Experiment gives Ta2BaO6 (orthorhombic) a band gap of 4.1 eV. Experiment gives Ta2BaO6 (tetragonal, P4/mbm) a band gap of 3.8 eV. We ran r2SCAN on Ta2BaO6 (No. 162) and found that its computed smallest direct gap is 4.98 eV and its computed band gap including spin-orbit coupling is 4.81 eV.
When Nowotny–Juza ZnLiP is calculated with HSEsol, the computed smallest direct gap is 2.57 eV, the crystal density is 3.75 g/cc and the formation energy ΔEcp relative to the most competing phases is -132 meV atom⁻¹.